GdNaPb14Te24 (100) (space group P1, no. 1) | DFT (r2SCAN) | surface energy γ: 0.2 J/m^2
Lu2ScSi2 (space group P4/mbm, no. 127) | DFT (r2SCAN) | largest site-resolved magnetic moment: 0.15 μB | μ0M: 0.06 T | absolute spin polarisation at the Fermi level: 8 %
B3Fe11 (110) (space group Fm-3m, no. 225) | DFT (r2SCAN) | surface energy γ: 2.4 J/m^2
AsIrSe (space group P213, no. 198) | DFT (r2SCAN) | ρ: 10.79 g/cm³ | atomization energy per atom: 4.77 eV per atom [experimental value: AsIrSe (pyrite type, Pa-3): density 10.97 g/cm³ (298 K, X-ray density)]